DFT results

1. In2SeS (R3m), +2.25% biaxial strain in the (0001) plane, other dimensions held: PBE+D3(BJ) calculated bandgap 0.21 eV